| crystal | symmetry | method | volume [A^3/atom] |
|---|---|---|---|
| NaVO2 | I41/a, #88 | DFT (r2SCAN) | 10.2 |